Within LDA on r2SCAN+rVV10 geometries, a free-standing (100) nanosheet of β-Ga2O3 (C2/m) containing 6 layers of cations (Miller indices referred to a 12.2 × 3.0 × 5.8 Å cell, 2×1 surface cell, 2 HF adsorbed per 35 Å² cell on each surface) (remark: not checked against measurements) is found to have a surface energy γ (mean of both faces, relative to the crystal and free HF at 0 K) of -0.35 J m⁻², an energy relative to the bulk β (C2/m) phase and free HF at 0 K of -63.7 meV per cation and a reaction energy per HF taken up by the bare film (negative if exothermic) of -1.237 eV.

Within B2GP-PLYP-D3(BJ)//ωB97X-D3(BJ), gaseous Rh(OMe)⁻ (doublet, anion of: methoxorhodium) (remark: a ground state's spin is unsure) is found to have a quartet-state electronic energy with respect to the doublet state of -0.04 eV.

the aqueous etch step in which HF breaks the Si-N bond of Si(OH)2-NH in silicon nitride modeled as the ring cluster Si(OH)2NH(SiH2NH) (3 more waters included explicitly, 1 mol dm⁻³ etchant, proceeds directly with no adduct) was studied in ωB97M-V/SMD//B3LYP-D4 (remark: this method missed its lab check; the change with temperature is unreliable; ωB97M-V's Si-N barriers are far below those from measured etch rates), where its Gibbs free energy of activation ΔG‡ at 80 °C for the greatest climb from the reactants or any previously reached minimum (whether or not on the path) equals 52.8 kJ/mol and its base-10 logarithm of the per-bond Eyring rate in s⁻¹ at 80 °C and an etchant concentration of 1 mol L⁻¹ equals 5.1.

Within LDA, tetragonal (P42/nmc) ZrO2 with Ce on 6.25% of the cation sites (stress-free, one quasi-random Zr30Ce2O64 cell) (remark: not checked against measurements) is found to have an average high-frequency dielectric constant ε_∞ of 5.76.

tetragonal SnO2 (P42/mnm) doped with 5.7×10²⁰ cm⁻³ W (2.08% of the Sn sites) (neutral dopants in a periodic supercell, undoped r2SCAN lattice parameters, without SOC) was studied in LAK on r2SCAN geometries (remark: not checked against measurements), where its W contribution to the conduction band minimum equals 0.8 % and its conduction band edge spin splitting (minority minus majority) equals -0.004 eV.

The band of the symmetric Ge-H stretch of GeH3 bonded to Si (one mode per cell) at the reacting site after the step Ge2H6(g) → GeH3* + GeH3* (at neighbouring atoms of two dimers in one row (bare Si and bare Ge)) on Si(001)-(2×1) slab with the remaining surface sites passivated by hydrogen (2.4 nm² supercell) was studied in PBEsol (remark: not checked against measurements; the product may have lower forms; rough, from few k-points), where its in-plane IR intensity per cell (x + y) equals 79 km/mol.

The ligand transfer O* + Hacnac → O-H* + acnac* (acnac = 4-iminopent-2-en-2-olate), which hands acnac to a top Hf atom (originally bonded to 5 O) on clean amorphous HfO2 surface (surface unit cell of 1.19 nm²) was studied in transition-state theory on rev-vdW-DF2//r2SCAN+rVV10 (remark: not checked against measurements; one patch of a glass that a learned potential made), where its lg(k/s⁻¹) at 150 °C, reactant already adsorbed equals 9.2, its lg(k/s⁻¹) at 250 °C, reactant already adsorbed equals 9.8 and its lg(k/s⁻¹) at 350 °C, reactant already adsorbed equals 10.3.

An In atom (bonded to 6 O; 3.35 Å from the defect) at interstitial H (charge -1; as H on metal; nearest metals In at 1.8 Å, Ga at 2.1 Å, In at 2.3 Å, Ga at 3.3 Å and In at 3.4 Å) in non-crystalline In-Ga oxide of metal composition In:Ga = 1:1 was studied in LAK on r2SCAN geometries (remark: such values missed their lab check, which had only other elements; a learned potential made the glass; usually not the lowest form at this charge), where its QCC C_Q for In-115 equals -270 MHz.

A Zn atom (bonded to 5 O; to 4 O without the defect; 2.46 Å from the defect) at an O vacancy holding two H (charge +2; as one H on metal and a hydroxyl; the missing O was bonded to 1 In and 3 Zn; nearest metals Zn at 1.9 Å, Zn at 2.2 Å, In at 2.3 Å, Zn at 2.8 Å and Zn at 3.1 Å) in amorphous In-Zn oxide (In:Zn = 1:5) was studied in r2SCAN (remark: not checked against measurements; a learned potential made the glass; without the cell's charged background, about 0.2 eV higher per unit of positive charge; with the core hole its sign may differ), where its Zn 1s XPS binding energy shift (initial-state approximation) referenced to the mean of all Zn sites in the defect-free film equals 0.12 eV and its Zn 1s binding energy shift in the initial-state approximation, relative to the same atom without the defect equals 0.20 eV.

Within HSE06, fluorine incorporated on the phosphorus sublattice (F(P)) in zinc-blende GaP (charge state +2, F relaxed off-center) is found to have an on-site force constant of F along the softest direction of 2.0 eV/Å², an on-site force constant of F along the intermediate principal axis of 3.3 eV/Å² and an on-site IFC of F (stiffest axis) of 4.6 eV/Å².

Within HSE06, V_O in amorphous In-Ga-Zn-O (In:Ga:Zn = 3:2:1 at. ratio) (174-atom model no. 2) (remark: a learned potential made the glass; not checked against measurements; the highest saddle's energy is only estimated; corrected for the glass's own relaxation) is found to have a percolation barrier for migration, referenced to the deepest site, charge +2 of 1.46 eV.

Within r2SCAN+rVV10, one Xe atom in Si4O5N2 (amorphous) (remark: not checked against measurements; a learned potential made the glass) is found to have a permeation energy barrier ΔE_perm (top of the easiest pathway through the glass, with the free gas as zero), median value for 5 cells of 4.58 eV, a median ZPE-corrected permeation barrier over 5 cells, from the free gas to the highest point of the easiest path through the amorphous network of 4.60 eV, a median diffusion activation energy E_D (5 cells, maximum along the most favourable pathway through the glass, measured from the most stable site) of 4.73 eV and a diffusion barrier including zero-point energy, from the lowest-energy site to the top of the easiest path through the glass (median over 5 cells) of 4.74 eV.

Within PBE0-D3(BJ)//ωB97X-D3(BJ), gaseous HfCl4(NH3) (name: amminetetrachlorohafnium) (remark: not checked against measurements) is found to have an ionization energy without geometry relaxation of 10.67 eV, an adiabatic ionization energy of 9.84 eV, a vertical electron affinity of 0.38 eV, an adiabatic electron affinity of 0.74 eV and an anion vertical detachment energy of 1.62 eV.

O* on Cu(111) was studied in rev-vdW-DF2, where its shortest O–Cu bond length between adsorbate and surface equals 1.89 angstrom.

The [1-11] step on the (110) surface of cubic Ta in Im-3m (no reconstruction, monolayer-high, from the (3 2 -1) vicinal surface with 6.7 Å wide terraces) was studied in LDA on rescaled PBEsol geometries (remark: such dipoles came out smaller than the few measured ones), where its electric dipole moment of one repeat length of step (positive for work function change ΔΦ < 0) equals 0.302 D.

Within LAK on r2SCAN geometries, an O atom (bonded to 1 In, 1 Ga and 1 Zn; to 1 In, 1 Ga and 2 Zn without the defect; 2.71 Å from the defect) at an O vacancy (charge +2; the missing O was bonded to 1 In, 2 Ga and 1 Zn; nearest metals In at 2.2 Å, Zn at 2.4 Å, Ga at 2.5 Å, Ga at 2.8 Å and In at 3.1 Å) in non-crystalline InGaZnO4 formed by cooling at 3 kelvin per picosecond (remark: such values missed their lab check; a learned potential made the glass) is found to have a ¹⁷O C_Q of 4.16 MHz.

Within r2SCAN, interstitial H near the interface of HfO2/SiO2 on Si(110) (1.7 Å into the amorphous SiO2 from interface 4, the lower (110) face of Si against SiO2, bonded to 1 O at charge +1, bonded to 2 Hf at charge -1) (remark: one site in one model; one charge is only metastable; the H stays a proton, with its electrons on the stack's own atoms; a charge may be bound only by the small cell; its depth differs with its charge; the same calculation in HSE06 missed its lab check) is found to have an energy of the 0/-1 charge transition level above the valence-band maximum of silicon of -0.06 eV.

Within PBEsol on r2SCAN geometries, Mg substituting for Os at the I2 intrinsic stacking fault on (0001) in hexagonal Os in P63/mmc (remark: not checked against measurements; the reference site may not be converged) is found to have an E_seg at the site nearest the fault plane, negative for binding of -0.633 eV.

Within PBE0-D3(BJ)//ωB97X-D3(BJ), the gas-phase dissociative ionization e⁻ + BMe2(NEtMe) → BMe2 + NEtMe⁺ (rearranged) + 2 e⁻ (remark: not checked against measurements) is found to have a thermodynamic threshold (T = 0 K) of 10.33 eV.

Within r2SCAN, an O atom (bonded to 2 In and 2 Ga; 3.34 Å from the defect) at interstitial H (charge -1; as a hydroxyl; nearest metals Ga at 2.5 Å, In at 2.5 Å, Ga at 2.5 Å, Ga at 2.8 Å and In at 2.9 Å) in non-crystalline In-Ga oxide of metal composition In:Ga = 1:5 (remark: such values missed their lab check; a learned potential made the glass; metals trap two of the electrons, and in HSE06 such forms are almost never as stable as charge +1) is found to have a ¹⁷O C_Q of -4.39 MHz and an electric-field-gradient (EFG) asymmetry η of 0.09.

a metal-ferroelectric-metal stack of (001)-oriented P4mm PbTiO3 and Pt(001) electrodes at zero bias (21 cation planes thick, ending in PbO, fcc Pt strained to fit the film, abrupt single-domain model) was studied in PBEsol with a finer k-mesh on r2SCAN+rVV10 geometries (remark: the same calculation in HSE06 missed its lab check), where its electron Schottky barrier height with polarization pointing away from the interface equals 1.09 eV, its Schottky barrier for electrons Φ_Bn (P toward the contact) equals 0.77 eV, its hole barrier Φ_h at the interface with negative bound polarization charge equals 0.60 eV and its hole Schottky barrier height with polarization pointing toward the interface equals 0.92 eV.

Within r2SCAN+rVV10, Y in place of Al at the 180° domain wall on (10-10) in wurtzite AlN (the zigzag inversion boundary IDB*, charge 0, one defect per 185 Å² of wall) is found to have a minimum Y bond length at the lowest-energy domain-wall site of 2.15 angstrom, a Bader charge on Y at the lowest-energy domain-wall site of 1.98 e, a minimum bond length at Y in the domain where the defect is lowest in energy of 2.16 angstrom and a Bader charge of Y in its preferred domain of 1.96 e.

Within optB88-vdW//r2SCAN+rVV10, the reaction Ru(C6H6)(chd) → Ru(chd)* + C6H6* (Ru(C6H6)(chd) = (benzene)(1,3-cyclohexadiene)ruthenium) at a full inhibitor layer of aniline (bound by aniline → C6H6N* + ½ H2; 1.9 per nm²) on clean Ru(0001) (1.57 nm² surface unit cell) (remark: not checked against measurements; from a constrained structure, not a true saddle; the inhibitors move aside, over an unknown barrier; the top may be a constrained point on the way into the layer) is found to have an apparent barrier (transition state vs. separated reactants) of 0.25 eV and a transition-state destabilization by the inhibitor (positive if raised), inhibited minus uninhibited surface at their respective best sites of 2.64 eV.

a Si vacancy near the interface of SiO2 on Si(001) under 1.5% biaxial compression (2.1 Å into the Si from interface 1, at a site bonded to 4 Si) was studied in TASK (remark: one site in one model; the same calculation in HSE06 missed its lab check), where its energy of the +1/0 charge transition level above the valence-band maximum of silicon equals 0.16 eV, its energy of the 0/-1 charge transition level above the valence-band maximum of silicon equals 0.25 eV and its energy of the -1/-2 charge transition level above the valence-band maximum of silicon equals 0.74 eV.

Within r2SCAN-D4//ωB97X-D3(BJ), the gas-phase DI process e⁻ + Ru(CO)3 → 2e⁻ + Ru(CO)2⁺ + CO (remark: not checked against measurements) is found to have a thermodynamic threshold (T = 0 K) of 9.51 eV.

Within r2SCAN+rVV10//rev-vdW-DF2, the reaction Ti(CH3CH(CH3)O)4(g) + 5 AlH3(N(CH3)3)(g) → TiAl(s) + 4 AlH2(CH3CH(CH3)O)(g) + 5 N(CH3)3(g) + 7/2 H2(g) (remark: this method missed its lab check, putting depositions too far uphill) is found to have a reaction energy (electronic) of 4.49 eV, a reaction free energy at 200 °C with each gas at 1 bar of -0.42 eV, a reaction free energy at 300 °C with each gas at 1 bar of -1.35 eV and a reaction free energy at 400 °C with each gas at 1 bar of -2.28 eV.

As on Si's site next to a vacancy of Si in α-quartz SiO2 in P3221 (charge 0, spin 1/2, about C1 symmetry, nucleus: Si with 4 O at 1.60 to 1.62 Å, 3.6 Å from the atom with the most spin) was studied in PBEsol on HSE06 geometries, where its net unpaired spin inside the atomic Voronoi polyhedron equals 0.000 electrons.

The ligand transfer F* + Si(CH3)4 → CH3* + SiF(CH3)3, which hands CH3 to a top Hf atom (originally bonded to 6 F) on HfF4(100) facet (surface unit cell of 1.52 nm²) was studied in transition-state theory on rev-vdW-DF2//r2SCAN+rVV10 (remark: r2SCAN+rVV10 missed its lab check on barriers), where its lg(k/s⁻¹) at 150 °C, reactant already adsorbed equals -4.7, its lg(k/s⁻¹) at 250 °C, reactant already adsorbed equals -1.6 and its lg(k/s⁻¹) at 350 °C, reactant already adsorbed equals 0.6.

Within HSE06 on r2SCAN+rVV10 geometries, ZrO2 in the tetragonal P42/nmc structure with Al replacing 6.25% of the cations, charge-balanced by vacancies on 1.56% of the O sites (epitaxially strained to the (111) plane of the polar phase at +3% biaxial strain, in its own lowest-energy orientation, single Zr30Al2O63 SQS) (remark: not checked against measurements; the tetragonal cell is distorted, and is tetragonal only on average) is found to have a calculated bandgap energy (counting any defect levels) of 5.45 eV.

Iron incorporated on the silicon sublattice (Fe(Si)) in 3C-SiC in F-43m (charge-state-specific ground-state geometry) was studied in DD-r2SCAN (remark: not checked against measurements), where its (0/1−) CTL above the VBM equals 1.14 eV, its pressure coefficient of the (0/-1) transition level relative to the valence band maximum equals 9 meV/GPa and its pressure coefficient of the (0/-1) transition level relative to the conduction band, as depth below the CBM equals -11 meV/GPa.

amorphous TaN with one Ta atom replaced by Mg (arithmetic mean over sites) was studied in r2SCAN (remark: not checked against measurements; a learned potential made the glass), where its substitution energy relative to bulk Mg and bulk Ta equals 0.44 eV.

Within r2SCAN, an O vacancy (charge +1; the missing O was bonded to 3 Ga; nearest metals Ga at 1.8 Å, Ga at 2.0 Å, Ga at 2.1 Å, Zn at 3.3 Å and Zn at 3.6 Å) in non-crystalline Ga-Zn oxide of metal composition Ga:Zn = 1:1 (remark: not checked against measurements; a learned potential made the glass; this form is never the stable one in HSE06) is found to have an RMS field spread σ_B of the whole In, Ga and H EPR hyperfine pattern about its center of gravity of 84.1 mT, a standard deviation σ of the entire In, Ga and H hyperfine pattern in ESR after removing the nucleus with the largest contribution of 9.5 mT and a PR_spin (fraction of cell, ≈160 atoms) of 0.039.